the RPA on a reaction (on r2SCAN's orbitals) gives monoclinic As1 Ir2 P3 in P2_1, monoclinic (reaction: uptake_O2) a −ΔE_RPA for O2 uptake of 4.97 eV per molecule.